Computed values

LDA predicts that a sheet of HfSSe (two layers, parallel, S over S) (remark: doubtful) has an IP of 5.8 eV.

HSEsol gives an atomically thin sheet of Zn2AsBr (two layers, turned 180°, Br over Br) an IP of 4.7 eV.

LDA gives an atomically thin sheet of HfSe2 (two layers, turned 180°, Se over a hollow) an IP of 6.4 eV.

r2SCAN+rVV10 predicts that an atomically thin sheet of ordered GaSe0.5S0.5 (two layers, turned 180°, S over a hollow) (remark: doubtful) has an IP of 5.7 eV.

LDA gives a sheet of MoTe2 (two layers, parallel, Te over Te) an IP of 5.1 eV.

HSE06@PBE gives an atomically thin sheet of WSe2 (two layers, turned 180°, Se over W) an IP of 5.2 eV.

HSE06@PBE gives an atomically thin sheet of BiSbSTe2 (two layers, parallel, Te over Te) (remark: doubtful) an IP of 5.1 eV.

rev-vdW-DF2 gives an atomically thin sheet of GaS (two layers, turned 180°, S over Ga) an IP of 6.1 eV.

HSE06 predicts that a sheet of Ge2SbBiSe5 (two layers, turned 180°, Se over Sb) has an IP of 5.3 eV.

r2SCAN+D3(BJ) predicts that an atomically thin sheet of CdBr2 (two layers, parallel, Br over Cd) has an IP of 7.6 eV.

r2SCAN+rVV10 predicts that an atomically thin sheet of MoSTe (remark: doubtful) has an IP of 4.6 eV.

HSE06@PBE predicts that an atomically thin sheet of ZrSSe (two layers, turned 180°, S over Se) (remark: doubtful) has an IP of 6.3 eV.

SCAN gives a sheet of WS2 (two layers, turned 180°, S over a hollow) an IP of 5.5 eV.

PBE+D3(BJ) gives an atomically thin sheet of WSTe (two layers, turned 180°, S over W) (remark: doubtful) an IP of 3.1 eV.

PBE+D3(BJ) gives a sheet of PtSe2 (two layers, turned 180°, Se over a deeper Se) (remark: doubtful) an IP of 4.9 eV.

PBE+D3(BJ) predicts that an atomically thin sheet of InS (two layers, turned 180°, S over a hollow) has an IP of 6.1 eV.

LDA gives an atomically thin sheet of GeSb2Se4 (remark: doubtful) an IP of 5.0 eV.

r2SCAN predicts that a sheet of Sb2Se2Te (two layers, turned 180°, Se over Te) (remark: doubtful) has an IP of 4.5 eV.

LDA predicts that an atomically thin sheet of ScSbSe2Te (two layers, parallel, Te over Sb) (remark: doubtful) has an IP of 4.1 eV.

SCAN gives an atomically thin sheet of CdF2 (two layers, turned 180°, F over F) an IP of 9.3 eV.

r2SCAN predicts that an atomically thin sheet of InSe (two layers, turned 180°, Se over In) has an IP of 5.9 eV.

SCAN predicts that an atomically thin sheet of CdCl2 has an IP of 8.4 eV.

optB88-vdW predicts that an atomically thin sheet of PbBr2 (two layers, parallel, Br over Pb) has an IP of 7.1 eV.

PBE+D3(BJ) gives an atomically thin sheet of WSSe (two layers, turned 180°, S over Se) (remark: doubtful) an IP of 4.4 eV.